{"formula": "hexagonal intermetallic HfHgZn", "sg": "P6₃/mmc", "xc": "PBEsol, harmonic", "lowest zone-centre optic phonon wavenumber calculated with PBEsol (negative when imaginary) [cm^-1]": 31, "ω_max(Γ) (PBEsol, no NAC) [cm^-1]": 200, "lowest cell-doubling zone-boundary phonon frequency from PBEsol (imaginary frequencies given as negative) [cm^-1]": 32, "most negative phonon frequency (PBEsol, 0 if no imaginary modes) [cm^-1]": 0, "maximum phonon frequency (PBEsol) [cm^-1]": 208, "average phonon frequency (PBEsol) [cm^-1]": 111}
{"formula": "tetragonal RbFe₂Cl₂F₅", "sg": "I4/mmm", "xc": "r2SCAN meta-GGA", "D_calc [g/cc]": 3.38, "energy above the convex hull of competing phases [meV per atom]": 77, "cohesive energy [eV atom⁻¹]": 4.00}
{"formula": "orthorhombic intermetallic LiYSn", "sg": "Pnma", "xc": "DFT (PBE)", "D_calc [g/cc]": 5.10, "energy above the convex hull of competing phases [meV per atom]": -77, "cohesive energy [eV atom⁻¹]": 3.68, "D(E_F) [per eV per atom]": 0.23}
{"formula": "rhombohedral silver niobium oxide AgNbO₃", "sg": "R3c", "xc": "r2SCAN meta-GGA", "net magnetic moment μ [μB/atom]": 0.00}